Within DFT (PBEsol), NaLi3O4 [P1] (Cm order) (remark: doubtful: the cells may differ in a second way, such as a distortion that only some of them made, so their differences needn't come from the stated change) is found to have a volume of 10.2 Å³/atom.
Within DFT (PBEsol), AlB₈In₃ [P6/mmm, No. 191] is found to have a volume of 11.0 Å³/atom.
Within SevenNet-l3i5 (machine-learned potential), Br₄Cl₂RuTl₂ [C2/m, No. 12] (biaxially strained by -1.5% in the (010) plane) is found to have a volume of 30.4 Å³/atom.
O₆TeW [Cmmm, No. 65] was studied in DFT (r2SCAN), where its volume equals 14.6 Å³/atom.